When an isolated neutral As–Lu atom pair (head-on approach along the lowest potential curve found, at the stated c.m. energy) is calculated with scalar-relativistic MP2 (remark: not checked against measurements), the turning-point distance for a collision energy of 1000 eV is 0.664 Å.

We ran PBEsol on interstitial Hf in HfAl (space group Cmcm) (remark: the same calculation in r2SCAN missed its lab check on diffusion in compounds; its lowest form is Hf on Al's site plus Al interstitial; a lower path may exist) and found that its migration barrier along b is 1.68 eV, its b-axis diffusion activation energy, E_f + Em, stoichiometric crystal at 300 °C is 5.46 eV and its b-direction migration barrier Em (reference: lowest metastable intermediate on the path) is 1.52 eV.

When a C atom (in C5H7O2; bonded to O and 2 C; one of 2 alike) of reacted acetylacetone (enol) (split into C5H7O2 (on Hf) and H (on N)) on aminated monoclinic HfO2(001) (bridging NH2: 3.8 nm⁻², bridging OH: 3.8 nm⁻²) (adsorbed at a surface density of 0.95 × 10¹⁴ per cm²) is calculated with r²SCAN ΔSCF on r²SCAN+rVV10 geometries (remark: not checked against measurements; the surface is metastable, as it has a lower form; other products may be lower), the initial-state part of the C 1s shift (relative to C bonded to O and 2 C in gaseous Hacac, 1.25, 1.43 and 1.50 Å from its heavy neighbours) is 0.69 eV.

When Ru(PF3)3 on CsCl-type RuSi(110) terminated by both Ru and Si is calculated with optB88-vdW//rev-vdW-DF2 (remark: the same calculation in rev-vdW-DF2 missed its lab check), the formation energy relative to Ru(s), HF(g), PH3(g) and H2(g) is -8.00 eV.